amorphous In-Ga oxide (In:Ga = 1:5), O atom (neighbours Ga at 1.91 Å (which has 4 O), Ga at 2.00 Å (5 O), In at 2.18 Å (5 O), In at 2.33 Å (6 O)), defect-free, quenched sample 5, 1 eV broadening, energy scale calibrated to ZnO's measured peak by r2SCAN with half a core hole (remark: not checked against measurements; a learned potential made the glass) => O K-edge absorption cross section at the 1st of 4 peaks 1.03 Mb, O K-edge absorption cross section at the 2nd of 4 peaks 1.35 Mb, O K-edge NEXAFS cross section at the 3rd of 4 maxima 1.19 Mb, absolute height of the 4th of 4 oxygen K-edge XAS peaks 0.47 Mb
amorphous In-Ga-Zn oxide (In:Ga:Zn = 3:2:1), O atom (neighbours Ga at 1.86 Å (which has 4 O), In at 2.11 Å (5 O), In at 2.20 Å (6 O)), defect-free, quenched sample 5, 1 eV broadening, energy scale calibrated to ZnO's measured peak by r2SCAN with half a core hole (remark: not checked against measurements; a learned potential made the glass) => O K-edge absorption cross section at the 1st of 4 peaks 1.07 Mb, O K-edge absorption cross section at the 2nd of 4 peaks 1.11 Mb, O K-edge NEXAFS cross section at the 3rd of 4 maxima 0.53 Mb, absolute height of the 4th of 4 oxygen K-edge XAS peaks 0.43 Mb
amorphous Ga2O3, O atom (neighbours Ga at 1.87 Å (which has 4 O), Ga at 1.93 Å (4 O), Ga at 1.94 Å (5 O)), defect-free, quenched sample 6, 1 eV broadening, energy scale calibrated to ZnO's measured peak by r2SCAN with a full core hole (remark: not checked against measurements; a learned potential made the glass) => O K-edge absorption cross section at the 1st of 2 peaks 1.39 Mb, O K-edge absorption cross section at the 2nd of 2 peaks 1.08 Mb
a-InGaO (In:Ga = 3:1), O atom (of a hydroxyl; neighbours Ga at 2.08 Å (which has 6 O), In at 2.14 Å (5 O), Ga at 2.16 Å (5 O); H at 0.992 Å; 0.99 Å from the defect) at interstitial H (charge +1; as a hydroxyl; nearest metals In at 2.6 Å, Ga at 2.6 Å, Ga at 2.7 Å, In at 2.9 Å and In at 2.9 Å), 1 eV broadening, energy scale calibrated to ZnO's measured peak by r2SCAN with a full core hole (remark: not checked against measurements; a learned potential made the glass) => O K-edge absorption cross section at the 1st of 2 peaks 1.70 Mb, O K-edge absorption cross section at the 2nd of 2 peaks 0.90 Mb
a-InGaZnO₄ (low density, 5.24 g/cc), mean spectrum of 8 random O atoms, defect-free, quenched sample 8, 1 eV broadening, energy scale calibrated to ZnO's measured peak by r2SCAN with a full core hole (remark: not checked against measurements; a learned potential made the glass) => O K-edge absorption cross section at the 1st of 2 peaks 0.93 Mb, O K-edge absorption cross section at the 2nd of 2 peaks 0.82 Mb
a-InGaO (In:Ga = 1:2), O atom (of a hydroxyl; neighbours Ga at 1.85 Å (which has 4 O), In at 2.35 Å (6 O), In at 2.49 Å (6 O); H at 1.013 Å; 1.01 Å from the defect) at interstitial H (charge +1; as a hydroxyl; nearest metals Ga at 2.4 Å, In at 2.8 Å, Ga at 2.8 Å, In at 3.0 Å and Ga at 3.1 Å), 1 eV broadening, energy scale calibrated to ZnO's measured peak by LAK with a full core hole on r2SCAN geometries (remark: not checked against measurements; a learned potential made the glass) => O K-edge absorption cross section at the 1st of 5 peaks 0.87 Mb, O K-edge absorption cross section at the 2nd of 5 peaks 0.93 Mb, O K-edge NEXAFS cross section at the 3rd of 5 maxima 1.23 Mb, absolute height of the 4th of 5 oxygen K-edge XAS peaks 0.49 Mb, absolute height of the 5th of 5 oxygen K-edge XAS peaks 0.38 Mb
a-InGaO (In:Ga = 2:1), O atom (neighbours Ga at 1.84 Å (which has 4 O), In at 2.10 Å (5 O), In at 2.11 Å (5 O)), defect-free, quenched sample 8, 1 eV broadening, energy scale calibrated to ZnO's measured peak by LAK with a full core hole on r2SCAN geometries (remark: not checked against measurements; a learned potential made the glass) => O K-edge absorption cross section at the 1st of 3 peaks 0.98 Mb, O K-edge absorption cross section at the 2nd of 3 peaks 0.97 Mb, O K-edge NEXAFS cross section at the 3rd of 3 maxima 0.36 Mb
amorphous Ga-Zn oxide (Ga:Zn = 2:1), mean spectrum of 8 random O atoms, defect-free, quenched sample 7, 1 eV broadening, energy scale calibrated to ZnO's measured peak by LAK with a full core hole on r2SCAN geometries (remark: not checked against measurements; a learned potential made the glass) => peak photoabsorption cross section in the single-peaked O K-edge spectrum 1.06 Mb
a-InGaZnO (In:Ga:Zn = 5:1:3), O atom (neighbours Zn at 1.92 Å (which has 4 O), In at 2.03 Å (5 O), In at 2.07 Å (6 O)), defect-free, quenched sample 6, rearranged to a lower form, 1 eV broadening, energy scale calibrated to ZnO's measured peak by LAK with a full core hole on r2SCAN geometries (remark: not checked against measurements; a learned potential made the glass) => O K-edge absorption cross section at the 1st of 4 peaks 0.87 Mb, O K-edge absorption cross section at the 2nd of 4 peaks 0.66 Mb, O K-edge NEXAFS cross section at the 3rd of 4 maxima 0.52 Mb, absolute height of the 4th of 4 oxygen K-edge XAS peaks 0.43 Mb
a-InZnO (In:Zn = 1:3), O atom (neighbours Zn at 1.95 Å (which has 4 O), Zn at 2.12 Å (4 O), In at 2.19 Å (5 O), In at 2.35 Å (6 O); 2.2 Å from the defect) at an O vacancy (charge +2; the missing O was bonded to 1 In and 4 Zn; nearest metals Zn at 2.0 Å, Zn at 2.1 Å, Zn at 2.3 Å, In at 2.4 Å and Zn at 3.0 Å), 1 eV broadening, energy scale calibrated to ZnO's measured peak by r2SCAN with a full core hole (remark: not checked against measurements; a learned potential made the glass; includes a lasting rearrangement of the glass) => O K-edge absorption cross section at the 1st of 2 peaks 1.16 Mb, O K-edge absorption cross section at the 2nd of 2 peaks 0.82 Mb
a-InZnO (In:Zn = 5:1), O atom (neighbours In at 2.10 Å (which has 6 O), In at 2.15 Å (5 O), In at 2.29 Å (5 O), In at 2.42 Å (6 O)), defect-free, quenched sample 5, 1 eV broadening, energy scale calibrated to ZnO's measured peak by r2SCAN with half a core hole (remark: not checked against measurements; a learned potential made the glass) => O K-edge absorption cross section at the 1st of 4 peaks 1.27 Mb, O K-edge absorption cross section at the 2nd of 4 peaks 0.77 Mb, O K-edge NEXAFS cross section at the 3rd of 4 maxima 0.64 Mb, absolute height of the 4th of 4 oxygen K-edge XAS peaks 0.47 Mb
a-InGaZnO (In:Ga:Zn = 1:1:4), O atom (of a hydroxyl; neighbours Zn at 1.97 Å (which has 4 O), Zn at 2.08 Å (5 O), Zn at 2.21 Å (5 O); H at 0.976 Å; 0.98 Å from the defect) at interstitial H (charge +1; as a hydroxyl; nearest metals Zn at 2.4 Å, Zn at 2.5 Å, Zn at 2.5 Å, Zn at 2.7 Å and In at 3.2 Å), 1 eV broadening, energy scale calibrated to ZnO's measured peak by LAK with a full core hole on r2SCAN geometries (remark: not checked against measurements; a learned potential made the glass) => O K-edge absorption cross section at the 1st of 2 peaks 1.52 Mb, O K-edge absorption cross section at the 2nd of 2 peaks 0.86 Mb
a-InGaO (In:Ga = 1:1), O atom (of a hydroxyl; neighbours In at 2.16 Å (which has 5 O), In at 2.36 Å (6 O); H at 0.976 Å; 0.98 Å from the defect) at interstitial H (charge +1; as a hydroxyl; nearest metals In at 2.6 Å, In at 2.6 Å, In at 3.0 Å, In at 3.4 Å and In at 3.4 Å), 1 eV broadening, energy scale calibrated to ZnO's measured peak by LAK with a full core hole on r2SCAN geometries (remark: not checked against measurements; a learned potential made the glass) => peak photoabsorption cross section in the single-peaked O K-edge spectrum 1.45 Mb
a-InGaZnO (In:Ga:Zn = 1:4:1), O atom (neighbours Ga at 1.87 Å (which has 5 O), Ga at 2.10 Å (5 O), In at 2.18 Å (6 O)), defect-free, quenched sample 5, 1 eV broadening, energy scale calibrated to ZnO's measured peak by r2SCAN with a full core hole (remark: not checked against measurements; a learned potential made the glass) => O K-edge absorption cross section at the 1st of 3 peaks 0.99 Mb, O K-edge absorption cross section at the 2nd of 3 peaks 0.81 Mb, O K-edge NEXAFS cross section at the 3rd of 3 maxima 0.98 Mb
a-GaZnO (Ga:Zn = 5:1), O atom (neighbours Ga at 1.82 Å (which has 4 O), Ga at 1.86 Å (3 O), Zn at 1.95 Å (3 O); 2.93 Å from the defect) at an O vacancy (charge 0; the missing O was bonded to 3 Ga; nearest metals Ga at 1.4 Å, Ga at 1.6 Å, Ga at 2.6 Å, Ga at 3.3 Å and Ga at 3.3 Å), 1 eV broadening, energy scale calibrated to ZnO's measured peak by r2SCAN with a full core hole (remark: not checked against measurements; a learned potential made the glass; includes a lasting rearrangement of the glass) => O K-edge absorption cross section at the 1st of 3 peaks 1.01 Mb, O K-edge absorption cross section at the 2nd of 3 peaks 1.05 Mb, O K-edge NEXAFS cross section at the 3rd of 3 maxima 0.58 Mb
a-GaZnO (Ga:Zn = 1:5), O atom (neighbours Zn at 1.93 Å (which has 4 O), Zn at 1.95 Å (3 O), Ga at 1.96 Å (4 O), Zn at 1.97 Å (4 O); 2.86 Å from the defect) at an O vacancy (charge +2; the missing O was bonded to 4 Zn; nearest metals Zn at 2.4 Å, Zn at 2.5 Å, Zn at 2.5 Å, Zn at 2.7 Å and Zn at 3.6 Å), 1 eV broadening, energy scale calibrated to ZnO's measured peak by r2SCAN with a full core hole (remark: not checked against measurements; a learned potential made the glass) => O K-edge absorption cross section at the 1st of 4 peaks 0.97 Mb, O K-edge absorption cross section at the 2nd of 4 peaks 1.12 Mb, O K-edge NEXAFS cross section at the 3rd of 4 maxima 0.96 Mb, absolute height of the 4th of 4 oxygen K-edge XAS peaks 0.51 Mb